| Crystal | Space group | System | Method | Result |
|---|---|---|---|---|
| (10-10) Sn2NiPd surface | P-3m1 | thickness t = 3.5 Å | AM05 | density of states within about 0.2 eV of the Fermi level 0.704 states/eV per atom |
| (110) SnLi2K2Te4 surface | Fmm2 | thickness t = 8.6 Å | PBEsol | ionization energy 5.58 eV |
| (100) AlGaCa6 surface | I4/mmm | thickness t = 10.5 Å | PBEsol | density of states within about 0.2 eV of the Fermi level 0.843 states/eV per atom |
| Ti2FeAl3 | P63/mmc | - | PBEsol+DMFT | largest lasting moment of a d shell in the paramagnet 0.532 μB; largest instantaneous moment of a d shell 1.830 μB |